Computed values

## a 6-atom Mn cluster on bare Si(100), with buckled dimers (p(2×2)), lowest flat-lying form
r2SCAN+rVV10 results
remark: an atom lies within the surface; the flat form isn't level
min. d(Mn–Mn), intracluster: 2.62 Å
shortest distance to a surface Si atom: 2.44 Å
cluster net charge from Bader analysis: 3.31 e
sum of the Hirshfeld spin moments of the cluster atoms: 0.0 Bohr magnetons
adhesion energy relative to the free cluster frozen in its supported geometry (positive = bound): 14.51 eV

## Mn_4/C54-TiSi$_2$(001) (bare), most stable structure that is 3D or stands on the surface
r2SCAN+rVV10 results
remark: the thin slab distorts; the surface is metastable, as it has a lower form
min. d(Mn–Mn), intracluster: 2.50 Å
shortest distance to a surface Si atom: 2.35 Å
cluster net charge from Bader analysis: 0.23 e
sum of the Hirshfeld spin moments of the cluster atoms: 1.4 Bohr magnetons
adhesion energy relative to the free cluster frozen in its supported geometry (positive = bound): 6.99 eV